We ran RPBE ΔSCF on r²SCAN+rVV10 geometries on a Ga atom (bonded to 3 C, and to O of the surface) of intact adsorbed GaMe3 on Mo(110)-(2×1)-O (θ = 1/2, 3-fold hollow sites) (adsorbate coverage of 0.89 per nm²) (remark: not checked against measurements; at best metastable, as a reacted form is lower) and found that its core-level Ga 2p3/2 binding-energy shift (relative to Ga bonded to 3 C in gaseous GaMe3, after adding the adsorbate-free surface's work function) is -1.56 eV.
We ran r²SCAN+rVV10 on the reaction [C6H13S]* + Hf(NMe2)4 → NMe2* + [C6H13S]Hf(NMe2)3 (Hf(NMe2)4 = tetrakis(dimethylamido)hafnium) at a full inhibitor layer of hexanethiol (bound by HexSH + OH* → C6H13S* + H2O; 4.2 per nm²) on a-HfO2 slab with 6.7 surface OH per nm² (1.19 nm² surface unit cell) (remark: not checked against measurements; in the adsorbed product the ligand only bridges to the surface; one patch of a glass that a learned potential made) and found that its reaction energy (from the separated reactants to the adsorbed products) is 1.20 eV.
When gaseous FeF2(CO)⁺ (sextet, cation of: carbonyldifluoroiron) is calculated with PBE0-D3(BJ)//ωB97X-D3(BJ), the electronic energy of the quartet relative to the sextet is 0.34 eV.
When a single gas-phase pair of neutral Ca and Sr atoms (lowest-lying state found, classical elastic scattering, repulsive part of the interaction, vs. relative kinetic energy) is calculated with scalar-relativistic ωB97M-V (remark: not checked against measurements), the momentum-transfer cross section (at 100 eV) is 4.49 Å², the momentum-transfer cross section (at 300 eV) is 2.58 Å², the momentum-transfer cross section (at 1000 eV) is 1.26 Å² and the momentum-transfer cross section (at 3000 eV) is 0.604 Å².
When a freestanding 1.2-nm-thick (111)-oriented thin film of cubic Co (Fm-3m, #225) (number of atomic layers N = 6) is calculated with GGA-PBEsol, the largest atomic magnetic moment is 1.70 μB, the lowest atomic magnetic moment (negative if opposed to the largest) is 1.60 μB and the net sum of the atomic magnetic moments (per 6-atom cell) is 9.84 μB.
We ran r²SCAN on an O atom (bonded to 1 In and 2 Ga; to 2 In and 2 Ga without the defect; 1.80 Å from the defect) at an O vacancy (charge +2; the missing O was bonded to 1 In and 2 Ga; nearest metals Ga at 2.1 Å, In at 2.1 Å, Ga at 2.2 Å, Ga at 2.6 Å and Ga at 3.4 Å) in amorphous indium-gallium oxide (1:2 In:Ga) (remark: not checked against measurements; a learned potential made the glass; includes a lasting rearrangement of the glass; without the cell's charged background, about 0.2 eV higher per unit of positive charge; with the core hole its sign may differ) and found that its initial-state O 1s binding-energy shift (relative to its element's mean in the defect-free film) is 0.03 eV and its initial-state O 1s binding-energy shift (relative to the same atom without the defect) is 0.31 eV.
We ran r²SCAN+rVV10 on single V atom on free-standing ML 1H-MoS2 with a pair of nearest-neighbour vacant S columns (remark: not checked against measurements; assumes that the spin changes freely; leaving the opening costs more) and found that its barrier to pass through the sheet from its deepest site is 1.67 eV.
We ran DD-r²SCAN on substitutional cobalt in Si (net magnetization 2 μB (q = -1), 3 μB (q = -2)) and found that its transition level above valence band (-1/-2) is 0.97 eV and its transition level below conduction band (-1/-2) is 0.18 eV. Experimentally, Si (Fd-3m) has a defect level below the conduction band of 0.53 eV (for Co, acceptor, Co2- level).